Computed values

We ran harmonic transition-state theory on rev-vdW-DF2 on the reaction cyclo[CCH2CHCHCCHCHCH]* → cyclo[CCHCHCHCCHCHCH]* + H* on Rh(100) (remark: this method missed its lab check on barriers) and found that its log10(k1/s⁻¹), forward step, T = 200 °C is 9.0, its log10(k1/s⁻¹), forward step, T = 300 °C is 9.7, its log10(k1/s⁻¹), forward step, T = 400 °C is 10.2 and its common logarithm of the rate constant of the back reaction in s⁻¹ per site, at 300 °C and unit coverages is 7.1.
When the reaction Ir(EtCp)(chd)* + O* → Ir(EtCp)* + cyclo[CH(O)CHCH2CH2CHCH]* on Ir(111) precovered with 7.4 O per nm² (1.61 nm² cell, chd: 1,3-cyclohexadiene) is calculated with harmonic transition-state theory on RPBE//rev-vdW-DF2 (remark: includes a transfer of charge that depends on the cell, and is probably overstated; an adsorbed state may be short-lived; DFT didn't follow the whole path; may be too fast, as any rise to the separated fragments isn't counted), the log10 of the forward rate constant in s⁻¹ at 200 °C, per site at unit coverages is -11.5, the log10 of the forward rate constant in s⁻¹ at 300 °C, per site at unit coverages is -7.4 and the log10 of the forward rate constant in s⁻¹ at 400 °C, per site at unit coverages is -4.5.
We ran harmonic transition-state theory on rev-vdW-DF2 on the reaction HCHO* → CH2* + O* on Mo(110) precovered with 12.5 CO per nm² (1.12 nm² cell) (remark: this method missed its lab check on clean surfaces' barriers) and found that its log10(k1/s⁻¹), forward step, T = 200 °C is 4.2, its log10(k1/s⁻¹), forward step, T = 300 °C is 5.9, its log10(k1/s⁻¹), forward step, T = 400 °C is 7.0 and its common logarithm of the rate constant of the back reaction in s⁻¹ per site, at 300 °C and unit coverages is -6.5.
We ran harmonic transition-state theory on optB88-vdW//rev-vdW-DF2 on the reaction Ru(C2H5)Cp(CO)2* → Ru(CH3CH)Cp(CO)2* + H* on C2H5-precovered Ru(0001) (5.0 nm⁻²) (slab area 1.59 × 10⁻¹⁴ cm² per cell) (remark: the same calculation in rev-vdW-DF2 missed its lab check on clean surfaces' barriers; the layer rearranges into a higher form than its reference, and a lower one may exist; the search may have missed a lower arrangement of the layer; may be too fast, as any rise to the separated fragments isn't counted) and found that its log10(k1/s⁻¹), forward step, T = 200 °C is 7.2, its log10(k1/s⁻¹), forward step, T = 300 °C is 8.3 and its log10(k1/s⁻¹), forward step, T = 400 °C is 9.1.